formula  symmetry  theory  remark  net magnetic moment μ [μB/atom]
monoclinic K₂GeOS₂  P2₁/c, monoclinic  r²SCAN  -  0.0
calcite-type barium carbonate  -  r²SCAN  -  0.0
tetragonal La₂Co₂O₃Se₂  I4/mmm, tetragonal  r²SCAN  -  0.0
rhombohedral LiTaO₂  R3m, rhombohedral  r²SCAN  -  0.0
cubic HfVF₆  Fm3̄m, cubic  r²SCAN  the magnetic order is undecided  0.4
trigonal Nb₃Fe₈Al  P3m1, trigonal  r²SCAN  -  0.0
triclinic Gd₂Ni(SO₄)₂(TeO₃)₂  P1̄, triclinic  r²SCAN+U  the magnetic order is undecided  0.8
triclinic LiNb₂O₅  P1, triclinic  r²SCAN  -  0.0
orthorhombic Rb₃AuPb₄  Pmmn, orthorhombic  r²SCAN  -  0.0
rhombohedral CuFeO₃  R3̄, rhombohedral  r²SCAN+U  -  0.6
rhombohedral AgMgF₃  R3̄c, rhombohedral  r²SCAN  -  0.0
rhombohedral Ca₂MnWO₆  R3, rhombohedral  HSE06  -  0.0
cubic WTc₂Si  Fm3̄m, cubic  r²SCAN  -  0.0
monoclinic magnesium antimonate (MgSb₂O₆)  C2/m, monoclinic  r²SCAN  -  0.0
tetragonal CaB₂C₂  I4/mcm, tetragonal  HSE06  -  0.0
SrCaF4  I41/amd  r²SCAN  -  0.0
LaIn2Bi2  P63/mmc  r²SCAN+rVV10  -  0.0
monoclinic Ti₃CO  C2/c, monoclinic  r²SCAN  -  0.0
LaNiN  P42/mmc  r²SCAN  -  0.0
Re2Be  I4/mcm  revTPSS  -  0.0
rhombohedral TlScSe₂  R3̄m, rhombohedral  r²SCAN+rVV10  -  0.0
Dy3CoO6  Cmc21  r²SCAN+U  4f moments left out  0.4
tetragonal CoNiSi₄  P4/mmm, tetragonal  r²SCAN  -  0.0
cubic ordered GaSb₀.₂₅As₀.₇₅  P4̄3m, cubic  r²SCAN  -  0.0
A-type yttrium oxide  P3̄m1, trigonal  r²SCAN  -  0.0
hexagonal YNi₄Ga₆  P6̄m2, hexagonal  r²SCAN  -  0.0
ZrNiIr  Imma  r²SCAN  -  0.0
rhombohedral ScCo₄Ge₆  R3̄m, rhombohedral  r²SCAN  -  0.0
tetragonal Fe₅GeB₂  I4/mcm, tetragonal  r²SCAN  -  1.5
trigonal Zn₃MnS₄  P3m1, trigonal  HSE06  -  0.0
Lu2MnTiO6  P21/c  HSE06  -  0.0
trigonal V₅Cr  P3̄m1, trigonal  r²SCAN  -  0.1